Calculated properties

## PuNi3-type GdFe3 (space group R-3m)
r2SCAN results
density: 8.45 g/cm³
energy above competing phases: -6 meV/atom
cohesive energy: 4.51 eV/atom
states at Fermi level: 0.69 per eV per atom

## Pr₂Fe₃Co₆Si₉ (space group No. 139)
r2SCAN results
density: 6.83 g/cm³
energy above competing phases: 19 meV/atom
states at Fermi level: 0.32 per eV per atom

## CuCN (space group Cmc21), no spin
r2SCAN results
density: 3.93 g/cm³
cohesive energy: 5.01 eV/atom
observed: CuCN (phase not stated): density = 2.9 g/cm³ (298 K)

## LaOsPO (space group No. 129)
r2SCAN results
density: 8.92 g/cm³
energy above competing phases: -98 meV/atom
cohesive energy: 6.66 eV/atom
states at Fermi level: 0.18 per eV per atom

## K2CrAs2 (space group Cmcm)
r2SCAN results
density: 3.23 g/cm³
cohesive energy: 2.71 eV/atom

## Ba₂TiGe₂ (space group No. 72)
r2SCAN results
density: 4.78 g/cm³
energy above competing phases: 65 meV/atom
cohesive energy: 3.94 eV/atom
states at Fermi level: 0.08 per eV per atom

## ThScMn₄ (space group No. 36)
r2SCAN results
density: 7.31 g/cm³
energy above competing phases: 10 meV/atom
cohesive energy: 3.88 eV/atom
states at Fermi level: 0.85 per eV per atom

## TiMnCo₃SnSb (space group No. 160)
r2SCAN results
density: 8.31 g/cm³
cohesive energy: 4.24 eV/atom
states at Fermi level: 0.239 per eV per atom

## LuY₂As₃ (space group No. 164)
r2SCAN results
density: 6.64 g/cm³
energy above competing phases: 2 meV/atom
cohesive energy: 5.30 eV/atom
states at Fermi level: 0.08 per eV per atom

## Heusler Mn₂VAl
PBE results
density: 6.36 g/cm³
energy above competing phases: -36 meV/atom
cohesive energy: 4.45 eV/atom
states at Fermi level: 0.75 per eV per atom

## Sr₂Cu₂O₅ (space group No. 123)
r2SCAN results
density: 5.71 g/cm³
cohesive energy: 4.56 eV/atom
states at Fermi level: 0.332 per eV per atom

## Cs₂NaFeBr₆ (space group No. 225)
r²SCAN+rVV10 results
density: 4.31 g/cm³
energy above competing phases: 12 meV/atom
cohesive energy: 3.16 eV/atom

## pyrochlore Lu₂Ge₂O₇ (space group No. 227)
PBEsol results
density: 8.53 g/cm³

## Li₅Mn₃F₁₂ (space group No. 1)
r²SCAN+U results
density: 3.33 g/cm³
energy above competing phases: 36 meV/atom

## NaLi2BN2 (space group I4/mmm)
r2SCAN results
density: 2.01 g/cm³
energy above competing phases: 9 meV/atom
cohesive energy: 4.20 eV/atom

## Ba3Ga2Al2O9 (space group C2)
r2SCAN results
density: 4.58 g/cm³
energy above competing phases: 56 meV/atom
cohesive energy: 5.61 eV/atom